DFT results

When the reaction N-H* + HfCl4 → N-HfCl3* + HCl at a full inhibitor layer of methanesulfonic acid (bound by MeSO3H + NH2* → CH3SO3* + NH3; 3.4 per nm²), less one molecule per cell, on amorphous Si3N4 with 4.3 NH2 and 4.3 NH per nm² (1.16 nm² cell) is calculated with HSE06-D3(BJ)//r2SCAN+rVV10 (remark: not checked against measurements; its edge-sharing tetrahedra may be unusually reactive; one patch of a glass that a learned potential made; the slab has a lower form), the final-state energy with products adsorbed, relative to reactants at infinite separation is -0.73 eV and the ΔE, separated reactants → separated products is -0.25 eV.
We ran ωB97X-D3(BJ) on gaseous Zn(CH2Ph)Cl⁺ (doublet, cation of: (benzyl)chlorozinc) and found that its energy of zero-point vibrations is 3.253 eV.
When gas-phase VO2⁺ production via e⁻ + VO2(OH) → VO2⁺ + OH + 2e⁻ is calculated with ωB97M-V//ωB97X-D3(BJ) (remark: not checked against measurements), the thermochemical threshold E_th(0 K) is 13.23 eV.
When interstitial Al (Al_i) in ReAl6 in #63 is calculated with PBEsol + transition-state theory with r2SCAN vibrations (remark: the same calculation in r2SCAN missed its lab check on diffusion in compounds), the lg D of the migrating defect in the [010] direction (b axis), D in cm² s⁻¹, 300 °C is -7.7.
We ran r2SCAN with spin–orbit coupling + Boltzmann transport with a constant mean free path on GaV2C in #194 (r2SCAN structure) (remark: the same calculation in r2SCAN missed its lab check) and found that its low-field ordinary Hall constant at 295 K for a field applied along the a direction (positive if hole-like) is -1.82 ×10⁻¹⁰ m³/C, its weak-field ordinary Hall constant at 295 K for a c-axis field (positive if hole-like) is 0.691 ×10⁻¹⁰ m³/C and its orientation-averaged normal Hall coefficient at 295 K (low field, negative for n-type conduction) is -0.981 ×10⁻¹⁰ m³/C.
We ran r2SCAN+rVV10 on the reaction WF5* → WF4* + F* (further dissociation; following WF6 → WF5* + F*; the grafted W is bonded to four Mo of the surface) on bare Mo(110) (1.12 nm² cell) (remark: not checked against measurements) and found that its Δ_rE is -0.63 eV.
When the reaction Ru(EtCp)(dmpd)* → Ru(CH3C(CH)CHC(CH2)CH3)(EtCp)* + H* on Ru(10-15) (dmpd: 2,4-dimethylpentadienyl) is calculated with rev-vdW-DF2, the stretched C-H bond length in the TS geometry (bond breaking) is 1.53 Å, the ν_imag of the transition state (magnitude, slab frozen) is 871 cm-1, the net adsorbate charge at the transition state from Bader analysis is -0.28 e and the ZPE correction to E_a,fwd is -0.11 eV.
We ran HSE06-D3(BJ)//r2SCAN+rVV10 on the reaction HfH2* + 2 F* → Hf vacancy + HfH2F2(g) at a top Hf atom (originally bonded to 6 F) on amorphous HfF4 (1.39 nm² cell) (remark: not checked against measurements; one site of one small amorphous model) and found that its etch product desorption energy is 3.13 eV.